According to r2SCAN meta-GGA, antifluorite dilithium telluride has a volumetric heat capacity at 298 K in the harmonic approximation (r2SCAN) of 1.62 MJ/(m³·K).